1. tetragonal perovskite PbTiO3, uniaxially strained by -0.8% along [001]: PET-OMat-S (machine-learned potential) lowest optical phonon frequency at Γ (imaginary shown as negative) 94.10 cm-1
2. V5C2N3 in R-3m: PET-OMat-S (machine-learned potential) single-crystal elastic constant C44 175.8 GPa
3. ordered PtSe0.5Te0.5, 2D form: PBEsol DOS within ~0.2 eV of EF 0.576 states/eV per atom
4. ordered W0.25Mo0.75Te2 in P-6m2: LDA average volume per atom 24 A^3/atom